Calculated properties

At the r2SCAN level, cobalt impurity at the CSL Σ3 (111)[1-10] symmetric tilt boundary in face-centred cubic rhodium (one solute atom per 0.75 nm²) (remark: this method missed its lab check) shows a minimum segregation energy over all sites, relative to a substitutional site in bulk Rh (negative if bound) of -0.06 eV.